First-principles data

gaseous Sn(OH)3⁺, singlet, cation of: trihydroxotin; ωB97X-D3(BJ); Sn-O distance (center to ligand): 1.886 Å; O-Sn-O angle: 120 degrees
first intermediate in the aqueous cleavage of the Sn-O bond of Sn(OH)3-OSn(OH)2CH3 (a cluster model of a tin-oxo resist) by HF with H3O⁺, 3 further explicit waters, etchant at 1 mol/L, its parts already together, a path on which the metal first binds the new group; at this point: with the bond whole and a new group other than water on the metal; B3LYP-D4/C-PCM; Sn-O distance (bond to the leaving group): 2.015 Å; Sn-F distance (new bond): 2.039 Å; angle between the new bond and the bond to the leaving group: 88 degrees
transition state in the aqueous cleavage of the Sn-O bond of Sn(OH)3-OSn(OH)3 (a cluster model of SnO2) by acid hydrolysis with H3O⁺, 6 further explicit waters, etchant at 1 mol/L, hydrolysis; at this point: Sn-O breaks; B3LYP-D4/C-PCM; Sn-O distance (bond to the leaving group): 3.372 Å; magnitude of the imaginary frequency: 65 cm-1
second intermediate in the aqueous cleavage of the Sn-O bond of Sn(CH3)(OH)2-OSn(OH)2CH3 (a cluster model of a tin-oxo resist) by oxalic acid, 3 further explicit waters, etchant at 1 mol/L, a path on which the metal first binds the new group; at this point: with the bond whole and a new group other than water on the metal; B3LYP-D4/C-PCM; Sn-O distance (bond to the leaving group): 2.008 Å